With PET-OMat-S (machine-learned potential), we obtain for AlBPN (Pmc21, No. 26) an energy relative to the composition-weighted average of AlBN2 and AlBP2 in their Pmc21 forms of 96.99 meV/atom.